Q: What does LC-ωPBE give for a C dangling bond (backed by three Si, a C adatom on the hollow site) near the interface of SiO2 on the polar faces of 4H-SiC (model 3) (0.5 Å into the amorphous SiO2 from interface 1, the Si face, (0001), of 4H-SiC against SiO2, total charge 0, reaction: C• + H2 → C-H + H) (remark: one path at one site in one model; the reactants have a lower arrangement; the same calculation in HSE06 missed its lab check)?
A: The forward energy barrier is 0.19 eV.

Q: What does r²SCAN+rVV10 give for a silicon dangling bond back-bonded to three silicon atoms near the interface of SiO2 with Si(001) (model #3) (0.8 Å into the Si from interface 2, total charge 0, reaction: Si• + HCl → Si-Cl + H) (remark: one path at one site in one model; the start was held apart, and is no minimum; the released atom ends up bonded, not free; may include a change elsewhere in the stack; not checked against measurements)?
A: The forward energy barrier is 0.51 eV and the ΔE = E_final − E_initial is -0.57 eV.